Calculated properties

DFT (r2SCAN) run on Sr₂ZnMoO₆ in P2₁/c finished: crystallographic density D_x = 5.78 g/cm^3, decomposition energy ΔE_d (compound minus competing phases) = 2 meV per atom, cohesive energy (E_coh) = 5.37 eV/atom
DFT (r2SCAN) run on Zr₃AlC in Cmcm finished: G = 94 GPa, Young's modulus = 229 GPa